First-principles data

gaseous Si(tBu)Cl2, name: (tert-butyl)dichlorosilicon | r2SCAN-D4//ωB97X-D3(BJ) (remark: not checked against measurements) | VIE: 8.05 eV | adiabatic ionisation energy: 7.09 eV | vertical electron affinity: 1.17 eV | anion VDE: 2.69 eV
gaseous Si(nBu)F2, name: butyldifluorosilicon | B2GP-PLYP-D3(BJ)//ωB97X-D3(BJ) (remark: not checked against measurements) | VIE: 8.48 eV | adiabatic ionisation energy: 6.98 eV | vertical electron affinity: 0.84 eV | anion VDE: 2.15 eV
gaseous InMe(OAc), name: (acetato)(methyl)indium | CCSD(T)//ωB97X-D3(BJ) (remark: not checked against measurements) | VIE: 7.58 eV | adiabatic ionisation energy: 6.50 eV | vertical electron affinity: 1.35 eV | electron affinity E(optimized neutral) − E(optimized anion): 1.83 eV | anion VDE: 2.33 eV
gaseous CoO2, name: cobalt dioxide | ωB97M-V//ωB97X-D3(BJ) (remark: not checked against measurements; a ground state's spin is unsure; spin-contaminated) | VIE: 10.67 eV | vertical electron affinity: 3.05 eV | electron affinity E(optimized neutral) − E(optimized anion): 3.20 eV
gaseous MgBr(NH2), name: amidobromomagnesium | ωB97M-V//ωB97X-D3(BJ) (remark: not checked against measurements) | VIE: 9.21 eV | adiabatic ionisation energy: 8.92 eV | vertical electron affinity: 0.13 eV | electron affinity E(optimized neutral) − E(optimized anion): 0.56 eV | anion VDE: 1.26 eV
gaseous GeMe(SiH3), name: methyl(silyl)germanium | ωB97M-V//ωB97X-D3(BJ) (remark: not checked against measurements) | VIE: 8.21 eV | adiabatic ionisation energy: 7.67 eV | vertical electron affinity: 1.09 eV | electron affinity E(optimized neutral) − E(optimized anion): 1.25 eV | anion VDE: 1.34 eV
gaseous GaMe3(NMe3), name: trimethyl(trimethylamine)gallium | r2SCAN-D4//ωB97X-D3(BJ) (remark: not checked against measurements) | VIE: 8.32 eV | adiabatic ionisation energy: 7.43 eV
gaseous S(O)H2, name: dihydridooxosulfur | B2GP-PLYP-D3(BJ)//ωB97X-D3(BJ) | VIE: 10.25 eV
gaseous ZnMe(tBu), name: (tert-butyl)(methyl)zinc | ωB97M-V//ωB97X-D3(BJ) | VIE: 8.38 eV
gaseous GeH2(tBu), name: (tert-butyl)dihydridogermanium | PBE0-D3(BJ)//ωB97X-D3(BJ) (remark: not checked against measurements) | VIE: 7.78 eV | adiabatic ionisation energy: 6.95 eV | vertical electron affinity: 0.84 eV | electron affinity E(optimized neutral) − E(optimized anion): 1.49 eV | anion VDE: 1.96 eV
gaseous InClI, name: chloroiodoindium | B2GP-PLYP-D3(BJ)//ωB97X-D3(BJ) (remark: not checked against measurements) | VIE: 8.51 eV | adiabatic ionisation energy: 7.70 eV | electron affinity E(optimized neutral) − E(optimized anion): 3.30 eV
gaseous CuCl(NH2), name: amidochlorocopper | CCSD(T)//ωB97X-D3(BJ) (remark: not checked against measurements; lacks the spin-orbit correction) | VIE: 9.92 eV
gaseous CH2CN, name: cyanomethyl radical | CCSD(T)//ωB97X-D3(BJ) (remark: not checked against measurements) | VIE: 10.25 eV | vertical electron affinity: 1.47 eV | anion VDE: 1.58 eV
gaseous SiH3(hfac), name: (hexafluoroacetylacetonato)silane | ωB97M-V//ωB97X-D3(BJ) (remark: not checked against measurements) | VIE: 10.45 eV | adiabatic ionization energy (cation is a weakly bound complex of fragments): 9.22 eV | vertical electron affinity: 1.14 eV | electron affinity E(optimized neutral) − E(optimized anion): 2.04 eV | anion VDE: 2.81 eV
gaseous YBr2(NH2), name: amidodibromoyttrium | B2GP-PLYP-D3(BJ)//ωB97X-D3(BJ) (remark: not checked against measurements) | VIE: 9.83 eV | adiabatic ionisation energy: 9.07 eV | vertical electron affinity: 0.95 eV | electron affinity E(optimized neutral) − E(optimized anion): 1.10 eV | anion VDE: 1.25 eV
gaseous SiFBr3, name: tribromofluorosilane | B2GP-PLYP-D3(BJ)//ωB97X-D3(BJ) | VIE: 10.82 eV | adiabatic ionisation energy: 10.55 eV
gaseous SFCl, name: chlorofluorosulfur | PBE0-D3(BJ)//ωB97X-D3(BJ) (remark: not checked against measurements) | VIE: 9.73 eV | anion VDE: 3.49 eV
gaseous MoCl(CO), name: carbonylchloromolybdenum | PBE0-D3(BJ)//ωB97X-D3(BJ) (remark: not checked against measurements) | VIE: 8.52 eV | adiabatic ionisation energy: 8.08 eV | electron affinity E(optimized neutral) − E(optimized anion): 1.44 eV | anion VDE: 1.76 eV
gaseous FeBr(CO)3, name: bromotricarbonyliron | r2SCAN-D4//ωB97X-D3(BJ) (remark: not checked against measurements; a ground state's spin is unsure) | VIE: 8.70 eV | adiabatic ionisation energy: 8.55 eV | vertical electron affinity: 1.67 eV | electron affinity E(optimized neutral) − E(optimized anion): 3.01 eV
gaseous MeCH=NH, name: ethanimine | ωB97M-V//ωB97X-D3(BJ) | VIE: 10.21 eV | adiabatic ionisation energy: 9.38 eV
gaseous ZnHMe, name: hydrido(methyl)zinc | ωB97M-V//ωB97X-D3(BJ) (remark: not checked against measurements) | VIE: 10.06 eV | adiabatic ionisation energy: 9.50 eV
gaseous YOBr, name: bromooxoyttrium | ωB97M-V//ωB97X-D3(BJ) (remark: not checked against measurements) | VIE: 9.29 eV | adiabatic ionisation energy: 8.84 eV | vertical electron affinity: 1.22 eV | electron affinity E(optimized neutral) − E(optimized anion): 1.32 eV | anion VDE: 1.37 eV
gaseous InI3, name: indium triiodide | ωB97M-V//ωB97X-D3(BJ) (remark: not checked against measurements) | VIE: 9.63 eV | adiabatic ionisation energy: 9.25 eV | electron affinity E(optimized neutral) − E(optimized anion): 2.45 eV
gaseous SnCl3(OH), name: trichloro(hydroxo)tin | B2GP-PLYP-D3(BJ)//ωB97X-D3(BJ) (remark: not checked against measurements) | VIE: 11.97 eV | adiabatic ionisation energy: 11.19 eV | vertical electron affinity: 1.03 eV | electron affinity E(optimized neutral) − E(optimized anion): 2.25 eV | anion VDE: 3.65 eV